* tetragonal SnCo2Zr2 (P4/mbm), under uniaxial strain of -1.5% in the [001] direction: PBEsol volume per atom 16.3 Å3/atom
* tetragonal Ga2S2Te (I41md), -1% (110) biaxial strain: PBEsol volume per atom 24.8 Å3/atom